First-principles data

Ga6Al15Si2P19 [No. 1], dopants on mutually distant sites / DFT (PBEsol) (remark: doubtful) / total magnetic moment per cell 0.500 Bohr magnetons / largest atomic spin magnetic moment 0.059 Bohr magnetons
ullmannite-type IrBiSe, substitutional Te on the Bi site, 1/8 substitution / DFT (r2SCAN) / lattice constant a 6.346 Å / mean dopant–neighbour distance over the 4 closest atoms 2.657 Å / atomic volume change ΔΩ/Ω0 0.031 %
Pd2AuAg2In2 (100) [No. 12], film 4.6 angstroms in thickness / DFT (r2SCAN) / mean nearest-neighbour (NN) spacing 2.724 Å / film thickness t from the outermost nuclear positions 3.609 Å / minimum atomic pair distance r_min 2.649 Å
SrCa4S5 [C2/m] / PET-MAD-S 1.6+D3(BJ) (machine-learned potential) / volume 23.7 Å3/atom
V4Al5 (001) [No. 139], film 5.3 angstroms in thickness / DFT (LDA) / density of states N(E) averaged over approximately EF ± 0.2 eV 0.981 states/eV per atom
NbV2C [Cmcm], (010) surface, 4.4 Å film / hybrid DFT (HSE06) / density of states N(E) averaged over approximately EF ± 0.2 eV 0.989 states/eV per atom
CaAl2Se4 [I422], (100) surface, 11.2 Å film / DFT (PBEsol) / IP 6.13 eV
HfZr5TiN7 [No. 8] / hybrid DFT (HSE06) / density of states N(E) averaged over approximately EF ± 0.4 eV 0.296 states/eV per atom
Ga2SeS [No. 10], atomically thin sheet, thickness 1 layer / r2SCAN+D4 (remark: doubtful) / reciprocal of the direction-averaged inverse hole effective mass 3.241 mₑ
BiIn3Sb2Te9 [Cm] / HSE12s / calculated bandgap 0.36 eV
ZnTe (010) [No. 59], film 19.8 angstroms in thickness / DFT (PBEsol) / calculated bandgap 1.43 eV; vs expt.: bulk ZnTe (phase not stated): band gap = 2.26 eV (300 K, direct; zincblende and wurtzite not distinguished)
MoFe2Pt3 [No. 123] / DFT (PBEsol) / volume 13.9 Å3/atom
Mo2ReSSe5 [No. 8] / rVV10 / ΔEf -0.47 eV per atom
Rh3Ni [I4/mmm], (100) surface, 7.4 Å film / hybrid DFT (HSE06) / calculated bandgap 0.00 eV
LuCuSi [P63/mmc], La substituting for Lu, 1 in 8 / DFT (r2SCAN) / lattice constant a 4.086 Å / unit-cell edge length c 7.417 Å / mean dopant–neighbour distance over the 12 closest atoms 3.083 Å / atomic volume change ΔΩ/Ω0 2.958 %
Ge2Si3C3 [No. 6], substitutional B on the Ge site (site 2 of 2), 1/8 substitution / DFT (PBEsol) / density of states N(E) averaged over approximately EF ± 0.4 eV 0.142 states/eV per atom
CrMnAl2 [P4mm], (110) surface, 4.1 Å film / vdW-DF2 (remark: doubtful) / E_vac − EF 4.69 eV
VCo2Si3 [R3m], (11-20) surface, 5.6 Å film / HISS / density of states N(E) averaged over approximately EF ± 0.2 eV 0.392 states/eV per atom
LaRhPdGa2 [No. 119], substitutional Li on the Pd site, 1/5 substitution / PET-MAD-S 1.6 (machine-learned potential) / substitution energy E_sub 0.91 eV
Fe2O3 [No. 167] / mBEEF (remark: doubtful: the cells may be in different spin or electronic states, so their differences needn't come from the stated change) / density of states N(E) averaged over approximately EF ± 0.4 eV 0.896 states/eV per atom
Cd5Zn2Se3Te4 [No. 160], neutral Zn vacancy defect (next to 1 Se and 3 Te), 42-atom cell, μi = μi(pure element) / r2SCAN+rVV10 (remark: doubtful: it includes the strain energy of another functional's geometry) / formation energy 2.99 eV
TlI3 (001) [No. 62], film 9.6 angstroms in thickness / HSE12s (remark: doubtful: it includes the strain energy of another functional's geometry) / γ_surf 0.03 J/m²
Ta2VO6 [P42/mnm], Te substituting for Ta, 25% Te / PBEsol+SOC (remark: not the ground state) / total magnetic moment per cell 4.994 Bohr magnetons / largest atomic spin magnetic moment 2.143 Bohr magnetons / maximum absolute m_orb over all atomic sites 0.075 Bohr magnetons
KNaGdTaO5 [P4/nmm], Cl substituting for O (6-fold site), 1 in 20 / r2SCAN0 / calculated HOMO-LUMO gap 2.805 eV / total magnetic moment per cell 27 Bohr magnetons / largest atomic spin magnetic moment 6.972 Bohr magnetons